Computed values

When NaIn3Sb2Te2 (P-4m2) (on the lattice of AgIn3Sb2Te2) is calculated with DFT (PBEsol), the nearest-neighbor distance averaged over all atoms is 2.786 Å and the average of the 4 shortest interatomic distances from the Na site is 2.896 Å.

We ran DFT (r2SCAN) on Cs2RuF6 (P-3m1) and found that its largest single-site spin moment (m_max) is 1.327 μB.